Computed values

HfSn3Se8, atomically thin sheet
functional: HSEsol
remark: doubtful: it includes the strain energy of another functional's geometry
energy of mixing from SnSe2 and HfSe2 as such sheets: 41.15 meV/atom